Calculated properties

Formula & System & Functional & Remark & Total electron-impact ionization cross section at 70 eV [Å²] & Total electron-impact ionization cross section at 100 eV [Å²] & Total electron-impact ionization cross section at 200 eV [Å²] & Total electron-impact ionization cross section at 500 eV [Å²] & Total electron-impact ionization cross section at 1000 eV [Å²] \\
\hline
gaseous SiBr(OMe)2 & name: bromodimethoxosilicon & binary-encounter-Bethe (BEB) theory on G0W0 levels//ωB97X-D3(BJ) & not checked against measurements & 16.5 & 16.1 & 12.8 & 7.49 & 4.54 \\
gaseous Hdmamp & name: 1-dimethylamino-2-methyl-2-propanol & binary-encounter-Bethe (BEB) theory on G0W0 levels//ωB97X-D3(BJ) & not checked against measurements & 21.6 & 21.2 & 17.0 & 10.0 & 6.09 \\
gaseous GeMe3Et & name: ethyltrimethylgermane & binary-encounter-Bethe (BEB) theory on G0W0 levels//ωB97X-D3(BJ) & not checked against measurements & 19.8 & 18.9 & 14.6 & 8.33 & 5.00 \\
gaseous GaH3(PMe3) & name: trihydrido(trimethylphosphine)gallium & binary-encounter-Bethe (BEB) theory on G0W0 levels//ωB97X-D3(BJ) & not checked against measurements & 17.7 & 16.9 & 13.3 & 7.87 & 4.84 \\
gaseous SeBr4 & name: selenium tetrabromide & binary-encounter-Bethe (BEB) theory on G0W0 levels//ωB97X-D3(BJ) & not checked against measurements & 21.7 & 20.1 & 14.8 & 8.20 & 4.85 \\
gaseous HfCl3(OPh) & name: trichloro(phenoxo)hafnium & binary-encounter-Bethe (BEB) theory on G0W0 levels//ωB97X-D3(BJ) & not checked against measurements & 28.8 & 28.0 & 22.1 & 12.9 & 7.80 \\
gaseous Ti(SH)4 & name: tetrakis(sulfanyl)titanium & binary-encounter-Bethe (BEB) theory on G0W0 levels//ωB97X-D3(BJ) & not checked against measurements & 20.7 & 19.4 & 14.7 & 8.28 & 4.94 \\
gaseous InCl2(AsH3) & name: (arsine)dichloroindium & binary-encounter-Bethe (BEB) theory on G0W0 levels//ωB97X-D3(BJ) & not checked against measurements & 16.9 & 16.0 & 12.4 & 7.20 & 4.36 \\
gaseous VH3 & name: vanadium trihydride & binary-encounter-Bethe (BEB) theory on G0W0 levels//ωB97X-D3(BJ) & not checked against measurements & 5.75 & 5.55 & 4.45 & 2.67 & 1.64 \\
gaseous PMe2(tBu) & name: (tert-butyl)dimethylphosphine & binary-encounter-Bethe (BEB) theory on Hartree-Fock orbitals with an ωB97M-V threshold & not checked against measurements & 20.1 & 19.4 & 15.1 & 8.74 & 5.27 \\
gaseous SiH3(SiMe3) & name: (trimethylsilyl)silane & binary-encounter-Bethe (BEB) theory on G0W0 levels//ωB97X-D3(BJ) & not checked against measurements & 18.0 & 17.0 & 12.8 & 7.26 & 4.33 \\
gaseous OsH3 & name: osmium trihydride & binary-encounter-Bethe (BEB) theory on G0W0 levels//ωB97X-D3(BJ) & not checked against measurements & 8.96 & 8.48 & 6.56 & 3.79 & 2.29 \\